1. Cu₃AsS₄ [Pmn2₁], palladium-for-arsenic substitution, sublattice concentration 1/4: HSE06 hybrid DFT (remark: doubtful: it includes the strain energy of another functional's geometry) substitutional energy 2.0 eV
2. L12 TaRh₃, tin-for-tantalum substitution, sublattice concentration 1/8: HSE06 hybrid DFT substitutional energy 1.2 eV
3. Mg₂ZnO₃ [Cmc2₁]: rigid-ion Morse (force field) average volume per atom 12 A^3/atom
4. PtNi₂Cu₃(112̄0) [P6̄m2], 7.7-Å-thick slab: DFT (PBEsol) work function φ 4.8 eV
5. MgIn₂GeN₄ [I4̄2m]: r²SCAN+rVV10 theoretical maximum gap around the Fermi energy 1.235 eV, theoretical ε(lowest unoccupied) − ε(highest occupied) 1.235 eV
6. Sc₈GeAs₅ [I4̄], phosphorus-for-arsenic substitution (site 1 of 2), sublattice concentration 1/10: DFT (PBEsol) DOS near EF (about ±0.4 eV) 0.837 states/eV per atom
7. Ga₄Al₃N₇ [Cm], neutral aluminum-on-gallium antisite (site 4 of 4), supercell size: 28 atoms, reference: pure elements: PET-OMat-S (machine-learned potential) formation energy -1.9 eV
8. Ir4Rh [R-3m]: HSE06 hybrid DFT DOS near EF (about ±0.2 eV) 0.762 states/eV per atom
9. Mg3NbFe8 [Cm], Pt substituting for Fe (site 3 of 4), 1 in 24: DFT (PBEsol) DOS near EF (about ±0.4 eV) 0.901 states/eV per atom, degree of spin polarisation around EF -7.31 %, total spin magnetic moment of the cell 36.06 Bohr magnetons, largest on-site spin moment 1.853 Bohr magnetons
10. Sr₂CoZnO₂Se₂ [Cm]: r²SCAN+rVV10 largest on-site spin moment 2.266 Bohr magnetons
11. ordered Mg₀.₅Cd₀.₂₅Zn₀.₂₅Te(112̄0) [R3m], 9.0-Å-thick slab: optB88-vdW (remark: doubtful: it includes the strain energy of another functional's geometry) surface energy γ 0.4 J/m²
12. Ag₂AlAsS₄ [P1]: LC-ωPBE theoretical maximum gap around the Fermi energy 7.200 eV, theoretical ε(lowest unoccupied) − ε(highest occupied) 7.200 eV
13. LiCaCl₃ [R3c], yttrium-for-calcium substitution, sublattice concentration 1/6: DFT (PBEsol) theoretical maximum gap around the Fermi energy 5.240 eV, theoretical ε(lowest unoccupied) − ε(highest occupied) 0.000 eV
14. MgCd₃Zn₂S₆(101̄0) [P31m], 12.0-Å-thick slab: r²SCAN+D4 surface energy γ 0.5 J/m²
15. Co10InRh3Ni2 [Pm]: DFT (PBEsol) theoretical band gap Eg 0.0 eV
16. NbCr₂Se₂S₄ [Cm]: r²SCAN+rVV10 average volume per atom 20 A^3/atom